| Crystal | Case | Functional | Remark | Result |
|---|---|---|---|---|
| ZnEt2 adsorbed on hydroxylated monoclinic HfO2(-111), with 2.3 terminal OH, 2.3 bridging OH and 2.3 H2O per nm² | molecular adsorption, coverage 0.76 nm⁻² | r²SCAN+rVV10 | - | q_ads (Bader, net) -0.03 e; vacuum energy level shift on adsorption -0.01 eV |
| β-Si3N4(0001) with 6.0 NH2 and 6.0 NH per nm² | O atom (bonded to C and Al; accepting 2 H bonds from N) of intact adsorbed AlMe2(OiPr), coverage 0.67 per nm² | PBEsol ΔSCF on r²SCAN+rVV10 geometries | not checked against measurements | chemical shift ΔE_b of the O 1s photoelectron line, taking O attached to C and Al in gas-phase AlMe₂(OiPr) as zero -2.16 eV |